Task: estimate the LDA result for ScHfIrCo [F-43m, no. 216].
Answer: total magnetic moment per atom 0.14 μB/atom

Task: estimate the BEEF-vdW result for a neutral Pd-on-Pt antisite in PtPdGe4 [R-3m] (24-atom cell).
Answer: density of electronic states g(E) within roughly 0.4 eV on either side of the Fermi level 0.416 states/eV per atom